Calculated properties

rev-vdW-DF2 gives an ordered monolayer of the alkyne C20H38 (R-C≡CH → RCC* + ½ H2, R = octadecyl) on clean Ru(0001) (packing density 5.29 molecules/nm², 1 per supercell) (remark: this kind of calculation missed its lab check) a monolayer thickness (from the uncoated surface's top atom to the molecules', not counting H) of 24.7 Å.
rev-vdW-DF2 predicts that an ordered monolayer of the alkene C4H8 (Si-H* + R-CH=CH2 → Si-CH2CH2R*, R = ethyl) on Si(100)-(2×1), with one H on each dimer atom (3.38 molecules per nm², 2 per cell) (remark: this kind of calculation missed its lab check) has a monolayer thickness (from the uncoated surface's top atom to the molecules', not counting H) of 3.8 Å.
rev-vdW-DF2 gives an ordered monolayer of the alkyne C14H26 (R-C≡CH → RCC* + ½ H2, R = dodecyl) on clean Cu(100) (packing density 5.26 molecules/nm², 2 per supercell) (remark: this kind of calculation missed its lab check) a monolayer thickness (from the uncoated surface's top atom to the molecules', not counting H) of 16.2 Å.
rev-vdW-DF2 gives an ordered monolayer of the sulfonic acid C12H26O3S (R-SO3H → RSO3* + ½ H2, R = dodecyl) on clean W(110) (packing density 4.72 molecules/nm², 1 per supercell) (remark: this kind of calculation missed its lab check) a monolayer thickness (from the uncoated surface's top atom to the molecules', not counting H) of 15.7 Å.
rev-vdW-DF2 predicts that an ordered monolayer of the alcohol C12H26O (R-OH → RO* + H*, R = dodecyl, H* on a surface anion) on bare monoclinic HfO2(-111) substrate (packing density 4.58 molecules/nm², 2 per supercell) (remark: this kind of calculation missed its lab check; protons moved, so the layer isn't quite the equation's product) has a monolayer thickness (from the uncoated surface's top atom to the molecules', not counting H) of 12.5 Å.
rev-vdW-DF2 predicts that an ordered monolayer of the thiol C12H26S (R-SH → RS* + H*, R = dodecyl, H* on a surface anion) on bare Cu2O(111) (3.23 molecules per nm², 1 per cell) (remark: this kind of calculation missed its lab check; a non-stoichiometric surface may be more stable; includes a rearrangement of the surface) has a monolayer thickness (from the uncoated surface's top atom to the molecules', not counting H) of 11.0 Å.